Calculated properties

Ta (Im-3m, no. 229) | r²SCAN + Boltzmann transport | phonon-limited resistivity at 295 K: 13.9 μΩ cm | phonon-limited resistivity at 373 K: 17.8 μΩ cm
a-InGaZnO (In:Ga:Zn = 1:4:1), O atom (bonded to 2 In and 2 Ga; 3.51 Å from the defect) at interstitial H (charge +1; as a hydroxyl; nearest metals Zn at 2.4 Å, In at 2.7 Å, In at 2.8 Å, Zn at 2.9 Å and Ga at 3.2 Å) | DFT-r2SCAN (remark: not checked against measurements; a learned potential made the glass; without the cell's charged background, about 0.2 eV higher per unit of positive charge; with the core hole its sign may differ) | initial-state O 1s binding-energy shift (relative to its element's mean in the defect-free film): -0.11 eV | initial-state O 1s binding-energy shift (relative to the same atom without the defect): 0.17 eV
a-InGaZnO (In:Ga:Zn = 3:2:1), O atom (bonded to 1 In and 2 Ga; 3.17 Å from the defect) at interstitial H (charge -1; as H on metal; nearest metals Zn at 1.8 Å, In at 1.8 Å, In at 2.7 Å, Zn at 3.3 Å and Zn at 3.3 Å) | LAK on r²SCAN geometries (remark: such values missed their lab check; a learned potential made the glass; usually not the lowest form at this charge) | quadrupole coupling C_Q of ¹⁷O: 5.11 MHz
baddeleyite-type HfO2, lanthanum-on-hafnium substitution neighboring an yttrium-on-hafnium substitution, charge -1, spin 1/2, about C1 symmetry, nucleus: O with 3 Hf at 2.13 to 2.21 Å and 1 La at 2.43 Å, 4.44 Å from the atom with the most spin | DD-PBE0 on HSE06 geometries (remark: this charge is never the stable one) | isotropic ¹⁷O hyperfine coupling a: -3.30 MHz | axial ¹⁷O hyperfine coupling b (A∥ = a + 2b): -2.21 MHz | quadrupole coupling eQVzz/h of ¹⁷O: 0.94 MHz | net spin on the atom (in its Voronoi cell): 0.012 electrons
one-electron aqueous reduction converting [WOF4(H2O)]⁻ into [WF4(OH)2]²⁻ | ωB97M-V/C-PCM//B3LYP-D4 with no outer waters and a literature proton hydration energy (remark: the same calculation in ωB97M-V/SMD missed its lab check) | standard reduction potential vs SHE: -1.26 V
hydroxylated α-Al2O3(0001), with 15.3 bridging OH per nm², band of the bend of OH bonded to two Al (the 6th highest in wavenumber of 7 such; 3 modes per cell) at the reacting site before the step O-H* + (O)2MoF4* → (O)3MoF3* + HF (earlier: MoF6 binds at O-H and loses F as HF, then the grafted group loses F as HF to another O-H), 1.4 nm² cell | r²SCAN+rVV10 (remark: such values missed their lab check in r2SCAN+rVV10; less sure, as it couples to atoms that were held) | harmonic wavenumber of the band's lowest mode: 657 cm-1 | harmonic wavenumber of the band's highest mode: 705 cm-1 | harmonic wavenumber (as seen by a field normal to the surface): 664 cm-1 | harmonic wavenumber (as seen by a field parallel to the surface): 694 cm-1
HfC (Fm-3m, no. 225), osmium-on-hafnium substitution | DFT-r2SCAN | Bader charge of Os: 0.78 e | magnetic moment of Os: 0 μB | relaxation volume: -6.3 Å³ | shortest Os-C distance: 2.29 Å
elementary step Si2H6(ads) + F(ads) → SiH3SiH2(ads) + HF(ads) on C54-TiSi2(131) (Si/Ti termination, axes a < b < c) | r²SCAN+rVV10//rev-vdW-DF2 (remark: the same calculation in rev-vdW-DF2 missed its lab check) | activation barrier from the separately adsorbed reactants: 2.20 eV
dissociation of adsorbed SiHCl3 into adsorbed SiCl3 and H on the F-covered, Si-terminated Mo3Si(110) surface (14.8 F nm⁻²), 1.35 nm² surface supercell | rev-vdW-DF2 (remark: not checked against measurements; the surface itself rearranges; the layer rearranges into a lower form than its reference; the layer rearranges into a higher form than its reference, and a lower one may exist; the layer has a lower arrangement that the search missed; may include a further rebuilding of the surface) | reaction energy (each species adsorbed separately): -0.02 eV
the gas-phase dissociative ionization e⁻ + Zr(GeH3)(NMe2)3 → Zr(NMe2)3⁺ + GeH3 + 2 e⁻ | ωB97M-V//ωB97X-D3(BJ) (remark: not checked against measurements) | thermochemical threshold energy at 0 K: 8.09 eV
clean Cu(110), band of the Mo-Cl stretch of Cl bonded to Cu and Mo (one mode per cell) at the reacting site after the step MoO2Cl2 → MoO2Cl* + Cl*, 1.1 nm² supercell | r²SCAN+rVV10 (remark: such values missed their lab check in r2SCAN+rVV10; the product may have lower forms) | harmonic wavenumber: 331 cm-1
amorphous Ga-Zn oxide (Ga:Zn = 5:1), Ga atom (bonded to 4 O at 1.85 to 1.92 Å), defect-free, quenched sample 8 | LAK on r²SCAN geometries (remark: such values missed their lab check; a learned potential made the glass) | quadrupole coupling C_Q of ⁷¹Ga: 9.9 MHz
Si(001)-2×1 with adsorbed H on all spectator sites, band of the Si-Cl stretch of Cl bonded to Si (mixed with the antisymmetric Si-C stretch of C bonded to four Si; 2 modes per cell) at the reacting site after the step SiH2Cl2(g) → SiH2Cl* + Cl* (at the two atoms of one dimer (bare Si and bare C)), 2.4 nm² supercell | r²SCAN+rVV10 (remark: the product may have lower forms; less sure, as it couples to atoms that were held) | harmonic wavenumber of the band's lowest mode: 512 cm-1 | harmonic wavenumber of the band's highest mode: 538 cm-1 | harmonic wavenumber (as seen by a field normal to the surface): 522 cm-1 | harmonic wavenumber (as seen by a field parallel to the surface): 517 cm-1
gas-phase oxidative addition MoCp2 + GeH4 → MoH(GeH3)Cp2 | transition-state theory with Eckart tunneling on r²SCAN-D4//ωB97X-D3(BJ) (remark: the same calculation in ωB97M-V missed its lab check on rates; spin-contaminated; needs a change of spin, so may be far slower; another path, which needs no crossing of spins, may set the rate; may be far slower at low pressure) | log10 of the rate constant in cm³ molecule⁻¹ s⁻¹ (100 °C, singlet path, high-pressure limit): -17.1 | log10 of the rate constant in cm³ molecule⁻¹ s⁻¹ (200 °C, singlet path, high-pressure limit): -16.2 | log10 of the rate constant in cm³ molecule⁻¹ s⁻¹ (300 °C, singlet path, high-pressure limit): -15.5 | log10 of the rate constant in cm³ molecule⁻¹ s⁻¹ (400 °C, singlet path, high-pressure limit): -15.0
amorphous Ga-Zn-O with Ga:Zn = 1:5, O atom (bonded to 4 Zn; 3.15 Å from the defect) at an O vacancy holding two H (charge +2; as one H on metal and a hydroxyl; the missing O was bonded to 4 Zn; nearest metals Zn at 1.9 Å, Zn at 2.0 Å, Zn at 2.4 Å, Zn at 2.7 Å and Zn at 3.5 Å) | DFT-r2SCAN (remark: such values missed their lab check; a learned potential made the glass) | quadrupole coupling C_Q of ¹⁷O: -2.57 MHz | field-gradient asymmetry η: 0.79
4H-SiC(0001), with one OH on each top Si atom, band of the O-H stretch of hydrogen-bonded OH bonded to Si (7 modes per cell) at the reacting site before the step O-H* + Hf(NMe2)4 → O-Hf(NMe2)3* + HNMe2, 1.0 nm² cell | DFT-PBEsol (remark: not checked against measurements; an idealized termination; rough, from few k-points) | infrared intensity (per cell, summed over both in-plane directions): 3100 km/mol
β-Si3N4(0001) (NH2: 6.0/nm², NH: 6.0/nm²), reaction N-H* + SiH2Me2 → N-SiHMe2* + H2 (first ligand exchange), 1.50 nm² surface cell | RPBE//r²SCAN+rVV10 (remark: r2SCAN+rVV10 missed its lab check on barriers) | activation barrier (from the adsorbed state): 1.88 eV | transition-state energy (relative to the separated reactants): 2.06 eV | reverse barrier (from the adsorbed products): 2.08 eV | overall barrier (largest rise from any state to a later one, desorption included): 2.06 eV
IrSi (Pnma, no. 62), manganese hopping between interstitial positions, lattice constants ordered as b < a < c | optB86b-vdW on r²SCAN geometries (remark: not checked against measurements) | migration barrier (along [010]): 1.87 eV | migration barrier (within the (100) plane): 1.87 eV | migration barrier (in all three dimensions): 1.98 eV | solution energy at the highest saddle (against bulk Mn): 3.23 eV
gaseous SiCl(NH3), name: amminechlorosilicon | binary-encounter-Bethe (BEB) theory on G0W0 levels//ωB97X-D3(BJ) (remark: not checked against measurements) | electron-impact ionization rate coefficient (Maxwellian electrons, kT = 2 eV): 1.4e-15 m³/s | electron-impact ionization rate coefficient (Maxwellian electrons, kT = 3 eV): 6.7e-15 m³/s | electron-impact ionization rate coefficient (Maxwellian electrons, kT = 5 eV): 2.8e-14 m³/s | electron-impact ionization rate coefficient (Maxwellian electrons, kT = 10 eV): 1.1e-13 m³/s
InGaZnO4 (P2/m, no. 10), nitrogen-on-oxygen substitution neighboring a nitrogen-on-oxygen substitution, Ga and Zn ordered in rows, charge -1, spin 1/2, on the O site with 2 Ga and 2 Zn at a mean 2.03 Å and the O site with 2 Ga and 2 Zn at a mean 2.03 Å, about C1 symmetry, nucleus: N with 2 Ga at 1.91 to 1.94 Å and 1 Zn at 1.98 Å, part of the defect and with the most spin | r²SCAN on HSE06 geometries | quadrupole coupling eQVzz/h of ¹⁴N: 4.21 MHz | net spin on the atom (in its Voronoi cell): 0.807 electrons
a-HfO2/a-SiO2 between TiN(001) electrodes with 1.7 extra O atoms per nm², N atom (bonded to 6 Ti at 2.09 to 2.17 Å; 2.9 Å from the defect's centre; 2.1 Å into the electrode from the electrode's outer plane against the amorphous HfO2) at O on N's site (in the electrode's outer plane against the amorphous HfO2) in a stack | LAK ΔSCF on r²SCAN geometries (remark: atoms' shifts narrowly missed their lab check; one small model of the interface; the stack has a lower, rebuilt form) | core-level N 1s binding-energy shift (relative to the same atom without the defect): 0.08 eV
cubic GaAs, silicon-on-arsenic substitution neighboring an arsenic vacancy, charge -1, spin 1/2, about C1 symmetry, nucleus: As with 4 Ga at 2.45 to 2.49 Å, 2.49 Å from the atom with the most spin | DD-PBE0 on HSE06 geometries (remark: this charge is never the stable one; the isotropic part lacks core polarization) | isotropic ⁷⁵As hyperfine coupling a: 120 MHz | axial ⁷⁵As hyperfine coupling b (A∥ = a + 2b): 16.3 MHz
Ge–Si bond-breaking reaction in the etching of SiGe by aqueous OH⁻ with N(CH3)4⁺, modeled by the GeH(SiH3)(OH)-SiH3 cluster, direct reaction with 1 M pre-associated etchant without forming an adduct, 3 extra explicit solvent waters | ωB97M-V/SMD//B3LYP-D4 (remark: this method missed its lab check; ωB97M-V's barriers for Ge and SiGe are far above those from measured etch rates) | Gibbs energy barrier at 25 °C (largest rise from the reactants or any minimum reached first): 80.6 kJ/mol | log10 of the Eyring rate per bond in s⁻¹ (25 °C, 1 mol/L of preassociated etchant): -1.3
clean Ag(111), ordered monolayer of the thiol C7H8S (R-SH → RS* + ½ H2, R = benzyl), 3.47 × 10¹⁴ molecules/cm², 1 per cell | r²SCAN+rVV10 on rev-vdW-DF2 geometries (remark: not checked against measurements; without the metal adatoms that real thiolates bind) | reaction energy per molecule (from the uncoated surface and the gas, negative if favourable): -1.22 eV